First-principles data

DFT-LDA predicts that WVSTe3 [P3m1] (ferromagnetic order) has a magnetic moment of 0.10 μB/atom.
r2SCAN-L predicts that In2CoNiSn2 [R3m] (+1.6% biaxial strain in the (11-20) plane, other dimensions held) has a density of states within about 0.2 eV of the Fermi level of 0.605 states/eV per atom.
PET-OMat-S+D3(BJ) (machine-learned potential) predicts that Sn3GeO8 [Pmmm] (biaxial ε_∥ = +1%, (010) plane) has a volume of 11.9 Å³/atom.
GGA-PBEsol predicts that HfTi2SiC4 [P3m1] has a theoretical band gap of 0.59 eV.
PET-OMat-S (machine-learned potential) gives Hf2TiAl3C2 [P3m1] (remark: without LO-TO splitting) a highest zone-center phonon of 620 cm-1.
MS-B86bl gives TiV2NbO8 [P2/m] (at p = 7.5 GPa) a magnetic moment of 0.25 μB/atom.
HSE06+D3 predicts that C2H9N4O4P [Cc] has a theoretical band gap of 6.59 eV.
PET-OMat-S (machine-learned potential) predicts that V3Co [P63/mmc] has a lowest optical phonon at the zone centre (negative if imaginary) of -119.0 cm⁻¹.
HSE gives RbZnCrF6 [P312] a largest spin moment on one atom of 2.398 μB.
GGA-PBEsol predicts that IrCuZnGa [I-4m2] has a density of states within about 0.2 eV of the Fermi level of 0.310 states/eV per atom and a mean Fermi velocity of 7.163 10⁵ m/s.
HSE gives SrTi2HfO6 [P-6m2] a largest spin moment on one atom of 0.884 μB.
r²SCAN predicts that Ti2Nb3Ru5 [P4/mmm] (at p = 10 GPa) has a lattice constant a of 3.042 Å, a lattice constant c of 15.81 Å, a density of 9.988 g/cm³, a mean distance to the nearest neighbour of 2.650 Å, a shortest distance from Ti to its first shell of neighbours of 2.610 Å and a longest distance from Ti to its first shell of neighbours of 2.615 Å.